{"formula": "reaction Ru(CH3NC(CH2)NCH3)(Me-amd)(CO)2* → Ru(Me-amd)(CO)2* + CH3NC(CH2)NCH3* on Ru(10-11)", "case": "Me-amd: N,N'-dimethylacetamidinate", "xc": "r²SCAN+rVV10//rev-vdW-DF2", "remark": "this method puts whole depositions too far uphill", "reaction energy for separately adsorbed reactants and products [eV]": -0.78}
{"formula": "the reaction CH3C* → CH3* + C* on Si-terminated CoSi2(111)", "xc": "RPBE//rev-vdW-DF2", "remark": "not checked against measurements; the surface itself rearranges", "reaction energy for separately adsorbed reactants and products [eV]": 0.73}
{"formula": "dissociation step *C2H5 → *CH3 + *CH2 on the (110) facet of Mo", "xc": "RPBE//rev-vdW-DF2", "remark": "not checked against measurements", "reaction energy for separately adsorbed reactants and products [eV]": -0.28}
{"formula": "bare TiN(100)", "case": "reaction SiMe2(NMe2)2 → SiMe2(NMe2)* + NMe2* (SiMe2(NMe2)2 = bis(dimethylamino)dimethylsilane), 1.16 nm² cell", "xc": "RPBE//r²SCAN+rVV10", "remark": "not checked against measurements", "reaction energy before product desorption, relative to the separated reactants, with the surface annealed [eV]": 0.97}
{"formula": "amorphous HfO2 with 6.7×10¹⁴ OH/cm²", "case": "reaction O-H* + Hf(NMe2)4 → O-Hf(NMe2)3* + HNMe2 (Hf(NMe2)4 = tetrakis(dimethylamido)hafnium) at a full inhibitor layer of pyrrole (bound by pyrrole + OH* → C4H4N* + H2O; 3.3 per nm²), less one molecule per cell,, cell footprint 1.19 nm²", "xc": "ωB97M-V//r²SCAN+rVV10", "remark": "not checked against measurements; one patch of a glass that a learned potential made", "ΔE, separated reactants → adsorbed products [eV]": -2.79, "overall reaction energy, separated reactants to separated products [eV]": -1.15}
{"formula": "hydroxyl-terminated α-Al2O3(0001), 15.3 bridging OH per nm²", "case": "reaction O-H* + O-Zr(NMe2)3* → (O)2Zr(NMe2)2* + HNMe2 (later ligand exchange; following O-H* + Zr(NMe2)4 → O-Zr(NMe2)3* + HNMe2; the grafted Zr is bonded to one O and two OH of the surface), cell cross-section 1.37 nm² parallel to the surface", "xc": "HSE06-D3(BJ)//r²SCAN+rVV10", "remark": "not checked against measurements", "reaction energy with products at infinite separation [eV]": 0.68, "reaction energy to the separated products at the best site found [eV]": 0.16, "ΔE_rxn (adsorbed products, before desorption) [eV]": -0.08, "desorption energy of the gaseous product [eV]": 0.77}
{"formula": "C2H2* → CHC* + H* on Ir(111)", "xc": "r²SCAN+rVV10//rev-vdW-DF2", "remark": "not checked against measurements", "reaction energy for separately adsorbed reactants and products [eV]": 0.46}
{"formula": "amorphous organosilicate dielectric (SiCOH) averaging 0.33 methyl groups per silicon atom (simulated as Si30C10O55H30)", "case": "reaction Si-O + H2 → Si-H + H-O of one molecule with one Si-O bond, for one 1.62 Å Si–O bond chosen for its low-energy transition state, attacked Si coordinated by 4 O, leaving O by 2 Si, Si–O–Si angle 122°", "xc": "rev-vdW-DF2 on r²SCAN+rVV10 geometries", "remark": "the same calculation in r2SCAN+rVV10 missed its lab check on reaction energies; the glass is a bond-switching model", "ΔrE relative to the infinitely separated molecule and glass, negative if exoergic [eV]": 0.88}
{"formula": "bare W(110) slab", "case": "reaction HfCp(NMe2)3 → C11H22HfN3* + H* (by C-H scission; HfCp(NMe2)3 = (cyclopentadienyl)tris(dimethylamido)hafnium) at a full inhibitor layer of butyl(dimethylamino)dimethylsilane (bound by SiMe2(nBu)(NMe2) → SiC8H20N* + ½ H2; 2.0 per nm²), less one molecule per cell,, cell footprint 1.48 nm²", "xc": "optB88-vdW//r²SCAN+rVV10", "remark": "not checked against measurements", "ΔE, separated reactants → adsorbed products [eV]": -1.83}
{"formula": "adsorbate-free Si(001)-(2×1) strained biaxially by −1.5% in the surface plane", "case": "reaction Si2H6(g) → SiH3* + SiH3* (dissociative adsorption; the two halves go to facing atoms of two dimer rows) at whichever two nearby dimer atoms give the lowest path (bare Si and bare Si), cell cross-section 2.29 nm² parallel to the surface", "xc": "r²SCAN+rVV10", "remark": "not checked against measurements; a state with two lone dangling bonds may have a lower, spin-polarized form", "ΔE_rxn from the separated reactants to the product [eV]": -2.17}
{"formula": "CaMgSi2O6 in the amorphous state", "case": "reaction Si-O + H2O → Si-OH + H-O of one molecule with one Si-O bond, at a representative 1.59 Å Si–O bond, with the attacked Si coordinated by 4 O, and the leaving O by 1 Si and 2 Ca at 129° and 130° to that bond", "xc": "PBE0-D3(BJ) on r²SCAN+rVV10 geometries", "remark": "the same calculation in r2SCAN+rVV10 missed its lab check on reaction energies; a learned potential made the glass; other bonds change too; the search is unsure in glasses with a metal; the attacked bond doesn't fully break", "ΔrE relative to the infinitely separated molecule and glass, negative if exoergic [eV]": 0.35}
{"formula": "uncovered Rh(111) surface", "case": "reaction SiH2Cl* → SiH2* + Cl* (further dissociation; following SiH2Cl2 → SiH2Cl* + Cl*; the grafted Si is bonded to three Rh of the surface), cell cross-section 0.99 nm² parallel to the surface", "xc": "RPBE//r²SCAN+rVV10", "remark": "not checked against measurements; its electronic state is in doubt; r2SCAN+rVV10's magnetism here may be an artefact", "net energy change on reaction, ΔE [eV]": -0.28}